r²SCAN+U run on La3Mn2Os3O14 (space group C2, #5) finished: bulk modulus = 163 GPa
r²SCAN run on Sr3Nb2CS4 (space group Cmmm, #65) finished: volume = 25 Å³ per atom
r²SCAN run on VCo3Ni4 (space group I4/mmm, #139) finished: formation energy = 0.0 eV per atom
r²SCAN run on YCu5O4 (space group P-3m1, #164) finished: density = 6.64 g/cm³, energy above competing phases = 336 meV/atom, cohesive energy = 4.51 eV/atom, states at Fermi level = 0.19 per eV per atom